[HSE06] Cd2Zn3S3Se2 in Imm2, (100) surface, 4.0 Å film: CBM depth below vacuum = 3.23 eV